DFT results

When a neutral Zn vacancy (site 1 of 2) in monoclinic CdSnZn2O4 in Pm (32 atoms/cell) is calculated with B1WC (remark: doubtful: a label or description may not fit the structure that was computed), the calculated widest gap near the Fermi level is 1.202 eV and the calculated gap between filled and empty levels is 1.202 eV.
We ran DFT (r2SCAN) on RhAg2Zn3 in P4/mmm and found that its bulk modulus is 121 GPa.
When rhombohedral MgTi2C in R-3m is calculated with DFT (r2SCAN), the density of states within about 0.4 eV of the Fermi level is 0.532 states/eV per atom.
When a neutral La vacancy in orthorhombic BaLaNO in Pca2_1 (32-site supercell, all Δμ = 0 relative to the elemental phases) is calculated with DFT (r2SCAN), the formation energy is 7.79 eV.
When a neutral O vacancy (next to 3 Fe and 1 Zr) in orthorhombic Fe2ZrO5 in Cmcm (48 atoms/cell) is calculated with DFT (r2SCAN), the mean outward shift of the defect site's first shell of neighbours is 0.119 Å and the largest shift of a host atom is 0.173 Å.
When a substitutional Al impurity at the Sn site (site 2 of 3) in hexagonal CaNb6Sn6 in P6/mmm (substituted fraction x = 1/18) is calculated with rev-vdW-DF2, the density of states within about 0.4 eV of the Fermi level is 0.559 states/eV per atom.
We ran optB88-vdW on the (100) surface of ZrS2 in P21/m (9.6 Å film) and found that its calculated smallest direct gap is 1.157 eV.
When rhombohedral In3GaP2Sb2 in R3m is calculated with r2SCAN+D3(BJ)-ATM, the volume is 28.4 Å³/atom.
When neutral Hf on the Ti site (site 2 of 2) in triclinic HfTi2N3 in P-1 (24-site supercell, all Δμ = 0 relative to the elemental phases) is calculated with BEEF-vdW (remark: doubtful: it includes the strain energy of another functional's geometry), the formation energy is 0.18 eV.
When SrBiO3 in R3 is calculated with DFT (r2SCAN), the mean electron effective mass is 2.21 m_e.
We ran DFT (PBEsol) on the (010) face of orthorhombic Ag2TlAsS4 in I222 (10.2 Å thin film) and found that its ionization energy is 5.24 eV.
We ran vdW-DF-C09 on a neutral Nb vacancy (site 4 of 4) in Nb2WAlC2 in P3m1 (48-atom cell) and found that its density of states within about 0.4 eV of the Fermi level is 0.393 states/eV per atom.